[optB88-vdW//rev-vdW-DF2] HCHO(a) → CH₂(a) + O(a) on Ru(0001) precovered with 1.3 2,4-dimethylpentadienyl/nm², 1.59 nm² cell, dmpd: 2,4-dimethylpentadienyl (remark: the same calculation in rev-vdW-DF2 missed its lab check on clean surfaces' barriers): ETS − EIS, with the adsorbed reactant as initial state = 1.09 eV, activation barrier for the back reaction starting from separately adsorbed products = 1.99 eV
[RPBE//rev-vdW-DF2] the reaction Ir(MeCp)(cod)* → Ir(cyclo[CCH2CH2CHCHCH2CH2CH])(MeCp)* + H* on Ir(111) precovered with 3.7 N per nm², 1.61 nm² cell, cod: 1,5-cyclooctadiene (remark: the reactant is unbound in this method, so this means little): ETS − EIS, with the adsorbed reactant as initial state = 1.23 eV
[r²SCAN+rVV10//rev-vdW-DF2] elementary step BHCl₂* + * → BHCl* + Cl* on Rh(100) (remark: the same calculation in rev-vdW-DF2 missed its lab check; further bonds break past the saddle): ETS − EIS, with the adsorbed reactant as initial state = 0.00 eV, transition-state energy referenced to the vapour-phase reactant = -2.33 eV
[RPBE//rev-vdW-DF2] reaction Cu(P(CH3)3)(Cp)* → Cu(Cp)* + P(CH3)3* on Al/Cu-terminated η2-CuAl(001) (axes b < c < a): ETS − EIS, with the adsorbed reactant as initial state = 0.21 eV, transition-state energy referenced to the vapour-phase reactant = -0.16 eV